First-principles data

With PBEsol on HSE06 geometries, we obtain for Ca on Al's site next to Ga on Al's site in wurtzite AlN (P63mc) (charge +1, spin 1, about C1 symmetry, nucleus: Al with 4 N at 1.86 to 1.91 Å, 5.27 Å from the atom with the most spin) (remark: the isotropic part lacks core polarization) a ²⁷Al isotropic hyperfine coupling constant of -8.34 MHz and a ²⁷Al anisotropic hyperfine constant b (A∥ = a + 2b) of 0.27 MHz.